Calculated properties

compound	symmetry	system	theory	result
CaHgGe	P63mc	-	PET-MAD-S 1.6 (machine-learned potential)	lowest optical phonon at the zone centre (negative if imaginary) 57.92 cm⁻¹
C16H4Cl4As4	No. 2	under an applied pressure of 1.5 GPa	HISS	theoretical band gap 0.0 eV